{"formula": "Ca₂PdPtH₈", "sg": "No. 12", "xc": "r2SCAN meta-GGA", "average distance from Pt to its 4 nearest neighbors [Å]": 1.633, "average distance from Pd to its 4 nearest neighbors [Å]": 1.627}